Relaxed structures from a DFT study of N on O's site near the interface of Al2O3 on GaN(0001)

They can include metastable forms and reference structures, such as a clean host or a free molecule. Learned potentials proposed many of the starting structures, and made any amorphous part.

A periodic cell (Al52Ga75H4N76O78, charge +1), relaxed in r2SCAN:
285
Lattice="11.4785 0 0 -0.4415 11.47 0 -0.3313 -0.3754 23.6772" pbc="T T T"
N 2.536 4.024 0.062
N 7.87 5.491 0.074
N 6.961 8.573 0.142
N 6.53 0.189 0.227
N 0.323 1.699 0.204
N 8.72 2.47 0.178
N 10.959 4.76 0.16
N 4.744 6.301 0.173
N 3.895 9.389 0.167
N 1.68 7.078 0.253
N 10.035 7.801 0.341
N 9.157 10.886 0.327
Ga 5.15 1.499 0.675
Ga 2.135 2.224 0.711
Ga 7.344 3.751 0.731
Ga 2.52 10.641 0.719
Ga 10.466 3 0.814
Ga 4.307 4.502 0.764
Ga 1.228 5.257 0.81
Ga 9.581 5.981 0.85
Ga 6.562 6.767 0.778
Ga 3.472 7.601 0.821
Ga 0.335 8.379 0.819
Ga 5.661 9.841 0.82
Ga 10.968 11.35 0.818
Ga 8.291 0.728 0.875
Ga 8.683 9.075 0.905
N 5.171 1.452 2.657
N 2.101 2.217 2.673
N 7.38 3.737 2.707
N 4.297 4.505 2.716
N 1.222 5.272 2.747
N 6.524 6.797 2.734
N 2.528 10.635 2.686
N 8.275 0.695 2.795
N 10.492 2.973 2.752
N 9.605 6.01 2.786
N 3.428 7.578 2.753
N 0.348 8.344 2.758
N 8.712 9.093 2.822
N 5.637 9.864 2.755
N 10.948 11.382 2.753
Ga 3.419 0.944 3.337
Ga 5.621 3.223 3.345
Ga 6.492 0.191 3.372
Ga 0.347 1.701 3.374
Ga 8.713 2.487 3.39
Ga 2.541 3.988 3.369
Ga 10.94 4.75 3.406
Ga 7.827 5.508 3.383
Ga 4.754 6.289 3.361
Ga 1.664 7.057 3.39
Ga 10.054 7.808 3.393
Ga 6.943 8.578 3.412
Ga 3.857 9.372 3.366
Ga 0.79 10.118 3.402
Ga 9.17 10.887 3.406
N 6.5 0.185 5.318
N 3.41 0.938 5.296
N 0.337 1.694 5.326
N 8.723 2.472 5.34
N 5.625 3.225 5.3
N 2.529 3.985 5.324
N 7.83 5.519 5.328
N 4.745 6.294 5.312
N 1.652 7.045 5.337
N 10.051 7.809 5.342
N 3.853 9.361 5.316
N 0.774 10.106 5.342
N 10.932 4.749 5.352
N 6.948 8.592 5.351
N 9.17 10.883 5.351
Ga 5.17 1.449 5.95
Ga 4.303 4.504 5.93
Ga 3.418 7.572 5.948
Ga 11.378 -0.087 5.988
Ga 8.271 0.681 5.966
Ga 2.094 2.201 5.974
Ga 10.494 2.962 5.981
Ga 7.387 3.738 5.961
Ga 1.214 5.264 5.986
Ga 9.597 6.025 5.966
Ga 6.512 6.801 5.956
Ga 0.333 8.322 5.983
Ga 8.73 9.092 5.972
Ga 5.618 9.875 5.961
Ga 2.532 10.63 5.97
N -0.091 -0.103 7.94
N 8.271 0.668 7.918
N 5.159 1.449 7.896
N 2.084 2.194 7.936
N 10.499 2.947 7.939
N 7.39 3.735 7.911
N 4.302 4.51 7.875
N 9.586 6.017 7.915
N 6.519 6.817 7.899
N 3.41 7.574 7.898
N 0.333 8.308 7.934
N 8.743 9.089 7.921
N 5.613 9.886 7.908
N 2.519 10.624 7.916
N 1.202 5.258 7.954
Ga 8.717 2.45 8.539
Ga 5.613 3.227 8.514
Ga 2.556 3.978 8.528
Ga 7.817 5.527 8.548
Ga 4.748 6.3 8.488
Ga 6.955 8.62 8.514
Ga 3.848 9.363 8.538
Ga 6.492 0.205 8.561
Ga 3.413 0.921 8.574
Ga 0.328 1.661 8.608
Ga 10.888 4.745 8.562
Ga 1.662 7.052 8.567
Ga 10.048 7.788 8.565
Ga 0.777 10.079 8.599
Ga 9.176 10.879 8.565
N 4.756 6.317 10.416
N 6.463 0.26 10.514
N 3.39 0.906 10.532
N 8.718 2.452 10.48
N 5.604 3.24 10.453
N 2.583 3.97 10.488
N 10.857 4.738 10.538
N 7.78 5.531 10.51
N 10.048 7.754 10.518
N 6.959 8.671 10.45
N 3.837 9.373 10.48
N 9.197 10.886 10.51
N 0.319 1.624 10.602
N 1.682 7.018 10.555
N 0.787 10.01 10.562
Ga 7.371 3.716 11.046
Ga 1.204 5.205 10.986
Ga 2.103 2.194 11.129
Ga 10.457 2.923 11.119
Ga 4.354 4.553 11.062
Ga 6.483 6.875 11.062
Ga 3.468 7.59 11.078
Ga 8.751 9.111 11.061
Ga 5.606 9.937 11.074
Ga 8.263 0.666 11.173
Ga 5.112 1.514 11.19
Ga 9.514 6.018 11.216
Ga 0.32 8.227 11.225
Ga 2.518 10.597 11.209
Ga -0.529 11.257 11.269
H 8.309 0.596 12.703
O 1.079 4.979 12.823
O 6.528 7.404 12.838
O 7.303 3.347 12.876
O 4.773 4.769 12.915
O 3.866 7.537 12.888
O 9.036 8.963 12.894
O 5.29 10.061 12.89
O 4.709 1.939 13.009
O 1.87 2.386 12.965
O 10.408 2.987 13.071
O 8.976 6.124 13.068
O 0.2 7.809 13.124
O -0.27 10.649 13.06
O 2.52 10.811 13.096
Al 8.095 7.681 13.623
Al 0.582 3.481 13.712
Al 5.619 3.315 13.766
Al 5.254 8.449 13.794
Al 8.736 2.894 13.871
Al 4.051 6.082 13.879
Al 0.849 6.35 13.902
Al 10.546 9.175 14.009
Al 4.116 10.98 13.996
Al 1.094 11.044 14.286
Al 2.976 2.322 14.38
O 8.652 1.321 14.714
O 2.447 6.159 14.71
Al 9.361 5.706 14.772
O -0.296 5.31 14.862
O 6.947 8.636 14.864
O 4.164 3.554 15.012
O 9.611 7.602 14.992
O 4.253 9.464 14.986
O 5.595 0.49 15.064
O 0.418 0.753 15.091
O 5.055 6.852 15.084
O 3.148 0.696 15.19
O 6.691 3.004 15.245
O 8.988 4.035 15.16
O 0.642 9.518 15.221
O 9.427 10.233 15.203
Al 10.149 0.5 15.32
O 1.442 3.093 15.251
Al 7.066 1.218 15.618
O 7.585 5.986 15.688
Al 7.919 9.702 15.927
Al 6.472 7.32 16.111
Al 7.511 4.244 16.303
Al 2.524 6.517 16.433
Al 4.55 0.878 16.547
Al 0.644 2.005 16.5
O 7.322 11.166 16.609
O 10.323 1.567 16.719
Al 4.352 3.962 16.723
Al -0.119 5.196 16.658
Al 4.11 9.197 16.674
O 0.798 6.706 16.776
Al 9.54 7.63 16.767
O 2.682 8.21 16.825
Al 0.921 8.798 16.827
O 9.784 5.919 17.093
O 7.989 8.354 17.105
O 6.216 1.505 17.265
O 3.847 2.389 17.372
O 5.947 4.557 17.354
O 3.229 5.229 17.402
O 5.371 8.091 17.358
O 0.165 3.65 17.465
O 10.684 8.765 17.471
O 4.056 10.774 17.496
O 8.582 3.817 17.788
O 1.366 1.178 17.875
Al 9.61 2.419 18.042
Al 7.241 0.456 18.129
O 1.459 9.759 18.357
Al 9.109 5.361 18.762
Al 1.917 -0.032 18.909
O 8.642 1.146 18.858
Al 3.578 2.424 19.134
Al 5.123 7.738 19.082
Al 10.099 8.835 19.143
Al 5.959 4.712 19.169
Al 0.418 3.489 19.343
O 9.635 7.133 19.326
O 6.053 10.825 19.279
O 3.552 0.643 19.45
O 10.739 2.148 19.441
O 2.243 3.654 19.352
Al 2.965 5.361 19.356
O 4.69 6.057 19.395
O 3.771 8.87 19.424
Al 4.247 10.68 19.398
O 10.779 4.94 19.457
O 1.675 6.655 19.455
O 8.998 10.197 19.455
Al 1.936 8.485 19.642
O 4.978 3.34 19.721
O 7.573 5.199 19.734
Al 10.027 0.579 19.943
O 6.593 8.165 19.898
Al 7.3 9.739 19.862
Al -0.145 6.602 19.956
O 0.095 8.508 20.079
N 1.532 -0.191 20.768
O 0.026 -0.122 20.983
O 0.575 3.625 21.294
O 3.075 5.17 21.28
O 3.922 10.686 21.308
O 6.716 2.083 21.389
O 2.011 8.693 21.448
O 9.203 0.646 21.515
O 3.448 2.323 21.453
Al 5.289 3.005 21.637
O 8.975 3.83 21.603
O 5.819 4.823 21.597
O 7.296 9.775 21.625
Al 3.11 0.525 21.703
Al 7.609 5.122 21.703
O 10.825 6.251 21.654
O 4.843 7.694 21.692
Al 0.355 9.642 21.681
O 7.992 6.894 21.761
O 9.957 9.12 21.796
Al 2.261 3.677 21.856
Al 6.653 8.101 21.881
Al 8.303 2.14 21.99
Al 10.631 4.454 21.97
Al 4.489 5.947 21.998
Al 3.636 9.039 21.992
Al 9.608 7.434 22.2
Al 8.813 10.452 22.2
H 6.252 -0.203 22.884
H -0.048 1.276 22.86
H 1.345 6.727 22.911
N 3.063 0.547 23.632
N 5.249 2.89 23.667
N 0.442 9.746 23.665

A periodic cell (Al52Ga75H4N76O78, charge +2, net moment 1 μB), relaxed in HSE06:
285
Lattice="11.4785 0 0 -0.4415 11.47 0 -0.3313 -0.3754 23.6772" pbc="T T T"
N 2.558 3.989 0.056
N 7.893 5.477 0.067
N 6.983 8.568 0.131
N 0.8 10.031 0.102
N 6.554 0.169 0.236
N 0.352 1.661 0.23
N 8.764 2.443 0.167
N 10.986 4.739 0.174
N 4.768 6.282 0.163
N 3.922 9.365 0.173
N 1.701 7.04 0.279
N 10.052 7.79 0.334
N 9.178 10.876 0.321
Ga 5.174 1.473 0.685
Ga 2.164 2.193 0.723
Ga 7.376 3.729 0.72
Ga 10.497 2.978 0.837
Ga 4.331 4.48 0.755
Ga 1.256 5.218 0.832
Ga 6.582 6.755 0.772
Ga 3.495 7.573 0.831
Ga 5.685 9.824 0.836
Ga 2.556 10.608 0.761
Ga 8.311 0.714 0.888
Ga 9.6 5.965 0.853
Ga 0.344 8.304 0.898
Ga 8.7 9.063 0.909
Ga 10.986 11.314 0.853
N 5.184 1.435 2.658
N 2.119 2.194 2.678
N 7.396 3.718 2.693
N 4.313 4.486 2.706
N 6.538 6.783 2.726
N 2.546 10.614 2.71
N 8.289 0.679 2.8
N 10.507 2.955 2.765
N 1.239 5.246 2.761
N 9.618 5.994 2.785
N 3.442 7.558 2.758
N 0.356 8.307 2.809
N 8.726 9.077 2.822
N 5.651 9.847 2.762
N 10.96 11.36 2.773
Ga 5.637 3.208 3.344
Ga 6.505 0.175 3.38
Ga 3.435 0.927 3.354
Ga 0.363 1.683 3.389
Ga 8.724 2.472 3.399
Ga 2.561 3.965 3.379
Ga 10.951 4.735 3.417
Ga 7.837 5.491 3.381
Ga 4.77 6.269 3.363
Ga 1.685 7.026 3.417
Ga 10.054 7.786 3.42
Ga 6.956 8.56 3.419
Ga 3.875 9.348 3.384
Ga 0.803 10.095 3.423
Ga 9.179 10.869 3.423
N 6.505 0.173 5.32
N 3.418 0.925 5.305
N 0.343 1.681 5.333
N 8.726 2.461 5.343
N 5.631 3.214 5.296
N 2.537 3.971 5.328
N 7.833 5.507 5.324
N 4.751 6.28 5.311
N 3.86 9.345 5.326
N 10.936 4.738 5.358
N 1.661 7.028 5.353
N 10.05 7.796 5.358
N 6.953 8.579 5.353
N 0.78 10.092 5.354
N 9.172 10.871 5.359
Ga 4.31 4.492 5.935
Ga 8.273 0.671 5.971
Ga 5.177 1.439 5.955
Ga 2.099 2.189 5.982
Ga 10.497 2.951 5.985
Ga 7.389 3.728 5.964
Ga 1.219 5.248 5.994
Ga 9.597 6.011 5.974
Ga 6.516 6.789 5.96
Ga 3.427 7.557 5.96
Ga 0.337 8.306 5.991
Ga 8.73 9.081 5.983
Ga 5.623 9.863 5.968
Ga 2.539 10.617 5.977
Ga 10.941 11.37 5.994
N -0.095 -0.111 7.94
N 8.265 0.664 7.92
N 5.157 1.446 7.898
N 2.081 2.188 7.94
N 10.492 2.943 7.939
N 7.382 3.732 7.912
N 4.298 4.505 7.877
N 9.58 6.011 7.919
N 6.512 6.812 7.902
N 3.409 7.565 7.907
N 0.329 8.3 7.939
N 8.735 9.083 7.927
N 5.61 9.881 7.912
N 2.517 10.616 7.918
N 1.197 5.251 7.958
Ga 8.709 2.447 8.535
Ga 5.606 3.223 8.518
Ga 2.552 3.975 8.528
Ga 7.811 5.524 8.55
Ga 4.744 6.292 8.497
Ga 6.947 8.614 8.519
Ga 3.845 9.356 8.541
Ga 6.486 0.2 8.566
Ga 3.412 0.913 8.569
Ga 0.32 1.656 8.601
Ga 10.882 4.74 8.562
Ga 1.657 7.046 8.57
Ga 10.043 7.784 8.566
Ga 0.774 10.072 8.596
Ga 9.17 10.874 8.56
N 4.743 6.314 10.426
N 6.446 0.262 10.521
N 3.384 0.902 10.525
N 8.7 2.457 10.474
N 5.586 3.244 10.458
N 2.569 3.974 10.486
N 10.841 4.741 10.536
N 7.764 5.535 10.511
N 10.036 7.758 10.517
N 6.943 8.674 10.455
N 3.825 9.371 10.482
N 9.184 10.886 10.501
N 0.301 1.624 10.593
N 1.669 7.017 10.557
N 0.78 10.009 10.556
Ga 7.354 3.719 11.04
Ga 1.187 5.207 10.984
Ga 2.09 2.189 11.093
Ga 10.437 2.925 11.105
Ga 4.335 4.554 11.074
Ga 6.468 6.879 11.064
Ga 3.454 7.59 11.077
Ga 8.737 9.114 11.05
Ga 5.589 9.939 11.081
Ga 8.252 0.668 11.161
Ga 5.095 1.52 11.19
Ga 9.497 6.026 11.208
Ga 0.308 8.23 11.222
Ga 2.507 10.597 11.204
Ga -0.543 11.253 11.249
H 8.307 0.6 12.696
O 1.048 4.978 12.825
O 6.489 7.417 12.842
O 1.873 2.368 12.926
O 7.276 3.366 12.872
O 4.725 4.773 12.944
O 3.836 7.552 12.893
O 9.006 8.977 12.886
O 5.249 10.069 12.896
O 4.664 1.979 13.014
O -0.289 10.624 13.038
O 10.388 3.001 13.061
O 8.942 6.158 13.062
O 0.181 7.814 13.123
O 2.493 10.819 13.096
Al 0.59 3.439 13.643
Al 8.057 7.707 13.611
Al 5.601 3.335 13.777
Al 5.219 8.465 13.795
Al 8.71 2.932 13.867
Al 4.025 6.108 13.885
Al 0.828 6.353 13.896
Al 10.516 9.175 13.993
Al 4.078 10.984 14.008
Al 3.009 2.313 14.318
Al 1.051 11.043 14.257
O 8.62 1.347 14.683
O 2.424 6.171 14.719
Al 9.336 5.75 14.754
O -0.339 5.41 14.886
O 6.922 8.652 14.863
O 0.374 0.801 14.984
O 9.565 7.642 14.995
O 4.237 9.484 15.009
O 5.568 0.51 15.05
O 4.167 3.513 15.061
O 5.021 6.877 15.096
O 3.141 0.711 15.18
O 6.694 3.032 15.239
O 1.434 3.136 15.186
O 8.967 4.083 15.152
O 0.615 9.535 15.235
O 9.408 10.26 15.187
Al 10.121 0.526 15.255
Al 7.04 1.24 15.588
O 7.563 6.022 15.724
Al 7.901 9.728 15.9
Al 6.44 7.352 16.105
Al 7.493 4.277 16.304
Al 0.605 2.065 16.375
Al 2.528 6.519 16.44
Al 4.521 0.91 16.528
O 10.305 1.604 16.647
O 7.29 11.187 16.574
Al -0.155 5.254 16.658
Al 4.09 9.219 16.693
Al 4.337 3.931 16.768
O 0.806 6.733 16.815
Al 9.499 7.675 16.764
O 2.674 8.218 16.84
Al 0.902 8.755 16.813
O 9.768 5.984 17.141
O 7.969 8.421 17.12
O 6.189 1.521 17.233
O 0.128 3.69 17.431
O 5.933 4.537 17.385
O 3.225 5.231 17.422
O 5.356 8.113 17.373
O 3.848 2.368 17.466
O 10.678 8.766 17.494
O 3.994 10.812 17.526
O 1.386 1.207 17.649
O 8.572 3.862 17.778
Al 9.609 2.473 17.962
Al 7.202 0.465 18.084
O 1.441 9.747 18.383
Al 1.837 -0.003 18.672
O 8.62 1.17 18.779
Al 9.106 5.389 18.776
Al 5.127 7.732 19.093
Al 3.56 2.409 19.228
Al 5.97 4.69 19.193
Al 10.143 8.841 19.172
Al 0.401 3.512 19.309
O 6.036 10.836 19.257
O 10.716 2.171 19.364
O 2.229 3.651 19.359
Al 2.97 5.355 19.359
O 4.703 6.046 19.415
O 9.644 7.16 19.401
O 3.766 8.863 19.431
Al 4.202 10.671 19.396
O 3.332 0.576 19.545
O 10.781 4.957 19.46
O 1.69 6.653 19.487
O 9.043 10.228 19.466
Al 1.947 8.472 19.64
Al 9.984 0.598 19.79
O 5.007 3.296 19.767
O 7.583 5.199 19.752
Al 7.306 9.757 19.831
O 6.594 8.188 19.902
Al -0.133 6.596 19.972
O 0.637 0.091 20.114
O 0.128 8.488 20.133
N 1.293 -0.282 21.247
O 0.577 3.61 21.286
O 3.095 5.146 21.28
O 3.974 10.681 21.303
O 6.804 2.061 21.395
O 3.433 2.282 21.415
O 9.437 0.658 21.479
O 2.054 8.748 21.452
Al 5.367 2.983 21.649
O 9.015 3.837 21.608
O 5.851 4.805 21.597
O 7.341 9.797 21.597
Al 3.155 0.488 21.705
Al 7.637 5.122 21.712
O 10.858 6.258 21.678
O 4.867 7.683 21.687
O 8.011 6.905 21.759
O 10.02 9.169 21.812
Al 2.267 3.66 21.851
Al 6.676 8.112 21.874
Al 0.396 9.417 21.89
Al 8.396 2.139 21.986
Al 10.662 4.456 21.99
Al 4.514 5.925 21.989
Al 3.693 9.036 22.008
Al 9.621 7.439 22.195
Al 8.836 10.473 22.199
H 6.278 -0.22 22.895
H -0.034 1.277 22.891
H 1.341 6.672 22.94
N 3.088 0.507 23.631
N 5.275 2.86 23.652

A periodic cell (Al52Ga75H4N76O78, charge +2, net moment 1 μB), relaxed in HSE06:
285
Lattice="11.4785 0 0 -0.4415 11.47 0 -0.3313 -0.3754 23.6772" pbc="T T T"
N 2.567 4.053 0.077
N 7.912 5.538 0.059
N 6.979 8.601 0.133
N 3.89 9.424 0.141
N 0.986 10.435 0.106
N 3.541 1.009 0.197
N 8.797 2.489 0.153
N 10.993 4.831 0.155
N 4.769 6.322 0.161
N 1.709 7.151 0.222
N 6.585 0.222 0.254
N 0.381 1.795 0.261
N 10.079 7.888 0.28
N 9.222 10.926 0.305
Ga 7.42 3.789 0.708
Ga 5.275 1.572 0.783
Ga 2.196 2.288 0.811
Ga 10.506 3.082 0.835
Ga 4.345 4.531 0.762
Ga 1.265 5.306 0.805
Ga 9.621 6.051 0.827
Ga 6.585 6.792 0.769
Ga 3.513 7.633 0.823
Ga 0.365 8.424 0.792
Ga 5.685 9.868 0.801
Ga 11.397 0.032 0.898
Ga 8.344 0.764 0.882
Ga 8.706 9.122 0.891
Ga 2.722 10.742 0.934
N 5.242 1.503 2.732
N 2.142 2.263 2.746
N 7.428 3.777 2.689
N 4.337 4.535 2.715
N 1.26 5.325 2.74
N 6.555 6.831 2.723
N 0.39 8.418 2.719
N 5.669 9.898 2.744
N 11.424 -0.034 2.796
N 8.322 0.731 2.797
N 10.527 3.026 2.767
N 9.646 6.072 2.761
N 3.467 7.617 2.75
N 8.745 9.138 2.804
N 2.605 10.679 2.825
Ga 6.545 0.216 3.399
Ga 3.481 1.013 3.416
Ga 0.38 1.764 3.422
Ga 8.748 2.527 3.401
Ga 5.677 3.28 3.376
Ga 2.579 4.047 3.396
Ga 10.972 4.808 3.407
Ga 7.868 5.552 3.371
Ga 4.789 6.319 3.364
Ga 1.699 7.108 3.387
Ga 10.089 7.862 3.387
Ga 6.976 8.61 3.406
Ga 3.923 9.384 3.429
Ga 0.831 10.169 3.438
Ga 9.197 10.921 3.432
N 6.532 0.207 5.335
N 3.444 0.978 5.349
N 8.745 2.502 5.344
N 5.655 3.263 5.317
N 2.554 4.026 5.339
N 10.956 4.787 5.347
N 7.857 5.552 5.315
N 4.768 6.322 5.31
N 1.675 7.084 5.328
N 10.08 7.847 5.329
N 6.975 8.62 5.343
N 0.36 1.73 5.354
N 3.891 9.38 5.356
N 0.8 10.139 5.36
N 9.194 10.912 5.362
Ga 4.329 4.536 5.947
Ga -0.078 -0.056 6.005
Ga 8.296 0.712 5.983
Ga 5.211 1.482 5.976
Ga 2.118 2.241 6.001
Ga 10.512 3 5.989
Ga 7.415 3.774 5.969
Ga 1.234 5.302 5.992
Ga 9.619 6.061 5.962
Ga 6.535 6.83 5.955
Ga 3.442 7.592 5.967
Ga 0.357 8.352 5.992
Ga 8.752 9.118 5.977
Ga 5.654 9.899 5.988
Ga 2.563 10.658 5.991
N -0.08 -0.085 7.946
N 8.283 0.689 7.927
N 5.179 1.468 7.914
N 10.506 2.971 7.937
N 7.398 3.758 7.909
N 4.313 4.528 7.883
N 9.595 6.04 7.905
N 6.525 6.837 7.896
N 3.421 7.587 7.91
N 0.344 8.325 7.934
N 8.751 9.106 7.919
N 5.629 9.904 7.925
N 2.534 10.639 7.927
N 2.095 2.216 7.95
N 1.212 5.28 7.953
Ga 8.724 2.475 8.537
Ga 5.623 3.247 8.526
Ga 2.566 4 8.534
Ga 7.825 5.546 8.542
Ga 4.759 6.313 8.501
Ga 6.965 8.634 8.523
Ga 3.861 9.376 8.548
Ga 6.505 0.22 8.583
Ga 3.426 0.938 8.578
Ga 0.333 1.683 8.608
Ga 10.896 4.766 8.557
Ga 1.671 7.07 8.574
Ga 10.058 7.807 8.562
Ga 0.788 10.096 8.601
Ga 9.185 10.895 8.565
N 4.752 6.315 10.428
N 6.461 0.263 10.536
N 3.389 0.909 10.529
N 8.708 2.471 10.469
N 5.594 3.247 10.46
N 2.579 3.979 10.487
N 10.852 4.746 10.525
N 7.771 5.536 10.495
N 10.046 7.762 10.508
N 6.955 8.677 10.456
N 3.838 9.376 10.486
N 9.193 10.891 10.504
N 0.309 1.633 10.593
N 1.68 7.024 10.554
N 0.787 10.014 10.554
Ga 7.359 3.725 11.05
Ga 1.197 5.211 10.978
Ga 8.748 9.115 11.05
Ga 2.097 2.197 11.108
Ga 10.444 2.932 11.107
Ga 4.344 4.553 11.081
Ga 6.481 6.879 11.056
Ga 3.465 7.593 11.08
Ga 5.602 9.937 11.094
Ga 8.269 0.683 11.157
Ga 5.104 1.52 11.198
Ga 9.506 6.023 11.19
Ga 0.316 8.232 11.22
Ga 2.515 10.601 11.202
Ga -0.532 11.261 11.252
H 8.361 0.649 12.691
O 1.056 4.956 12.806
O 6.499 7.386 12.835
O 1.852 2.359 12.938
O 7.257 3.326 12.87
O 3.839 7.524 12.892
O 9.014 8.945 12.879
O 5.261 10.034 12.909
O 4.664 1.934 13.009
O 4.709 4.731 12.957
O 8.927 6.093 13.025
O -0.286 10.616 13.03
O 10.372 2.972 13.055
O 0.174 7.781 13.112
O 2.495 10.789 13.09
Al 8.072 7.663 13.602
Al 0.56 3.444 13.663
Al 5.577 3.283 13.788
Al 5.229 8.422 13.805
Al 8.685 2.85 13.854
Al 4.019 6.077 13.88
Al 0.824 6.321 13.887
Al 10.524 9.163 13.974
Al 4.071 10.928 14.009
Al 1.059 11.031 14.269
Al 2.956 2.277 14.351
O 8.586 1.276 14.695
Al 9.323 5.65 14.706
O 2.42 6.121 14.708
O -0.342 5.299 14.827
O 9.53 7.539 14.938
O 6.918 8.6 14.86
O 0.349 0.752 15.01
O 4.216 9.428 15.012
O 5.52 0.466 15.068
O 4.141 3.44 15.086
O 8.936 4.004 15.136
O 5.022 6.836 15.084
O 3.08 0.661 15.185
O 6.663 2.967 15.24
O 1.402 3.089 15.203
O 0.61 9.487 15.186
O 9.392 10.206 15.18
Al 10.096 0.475 15.272
Al 7.006 1.175 15.607
O 7.533 5.942 15.746
Al 7.894 9.665 15.912
Al 6.434 7.296 16.106
Al 7.464 4.197 16.309
Al 0.574 2.012 16.407
Al 2.511 6.429 16.438
Al 4.479 0.84 16.552
Al -0.156 5.156 16.609
O 7.247 11.106 16.587
O 10.266 1.561 16.656
O 0.776 6.659 16.746
Al 9.447 7.523 16.688
Al 4.068 9.156 16.7
Al 4.309 3.831 16.802
Al 0.862 8.688 16.75
O 2.664 8.119 16.855
O 9.758 5.847 17.073
O 7.956 8.319 17.095
O 6.176 1.466 17.246
O 10.605 8.672 17.348
O 0.145 3.636 17.432
O 5.898 4.435 17.42
O 3.198 5.141 17.427
O 5.346 8.05 17.371
O 3.815 2.277 17.516
O 3.978 10.752 17.517
O 1.313 1.158 17.707
O 8.533 3.761 17.781
Al 9.555 2.363 18.006
Al 7.173 0.394 18.107
O 1.416 9.669 18.256
Al 1.587 -0.123 18.73
Al 9.057 5.29 18.736
O 8.625 1.043 18.798
Al 9.942 8.736 18.97
Al 5.101 7.68 19.086
Al 5.915 4.607 19.224
Al 3.454 2.27 19.28
Al 0.366 3.446 19.303
O 9.533 7.042 19.278
O 5.928 10.833 19.301
O 10.695 2.11 19.383
O 2.189 3.576 19.392
Al 2.942 5.267 19.361
O 4.667 5.991 19.423
O 1.655 6.555 19.427
Al 1.944 8.362 19.436
O 3.747 8.82 19.393
O 8.872 10.087 19.392
Al 4.078 10.652 19.395
O 3.14 0.443 19.545
O 10.728 4.878 19.451
O 7.54 5.131 19.744
Al 10.08 0.446 19.765
O 4.911 3.219 19.841
O -0.002 8.365 19.848
Al -0.207 6.536 19.872
O 6.522 8.173 19.946
Al 7.193 9.758 19.878
O -0.176 11.063 19.953
Al 0.194 9.651 21.109
O 1.916 8.808 21.191
O 0.541 3.588 21.31
O 3.076 5.092 21.289
O 9.43 0.629 21.447
O 6.818 2.055 21.412
O 3.881 10.68 21.359
O 3.279 2.139 21.474
O 9.004 3.85 21.608
O 5.84 4.804 21.596
O 10.821 6.274 21.605
O 7.299 9.801 21.639
Al 5.391 2.975 21.673
Al 7.633 5.14 21.684
O 7.996 6.929 21.743
O 4.774 7.684 21.701
O 10.015 9.191 21.729
Al 2.231 3.61 21.858
Al 6.623 8.114 21.881
Al 3.532 9.016 21.941
Al 3.115 0.397 22.035
Al 8.43 2.129 21.951
Al 10.645 4.484 21.958
Al 4.483 5.914 21.977
Al 9.623 7.477 22.134
Al 8.825 10.477 22.177
N 0.874 10.62 22.526
H 6.282 -0.136 22.912
H 0.016 1.388 22.922
H 1.365 6.76 22.881
N 5.308 2.922 23.664
